Computed values

Compound; Case; Method; Remark; Harmonic wavenumber [cm-1]
(2×2)-O/Ir(111), 0.25 ML in fcc hollow sites; "gain peak (mostly the C-H stretch of CH bonded to two C and Ru; the higher in wavenumber of 2 such) in the infrared difference spectrum (after less before, reacting groups only, field normal to the surface, 20 cm-1 line width) of the step Ru(EtCp)2 → C14H17Ru* + H* (Ru(EtCp)2 dissociates at a C-H bond of an ethyl's CH3), slab model with a cell area of 1.0 nm²"; r2SCAN+rVV10; "such values missed their lab check in r2SCAN+rVV10; the product may have lower forms"; 3227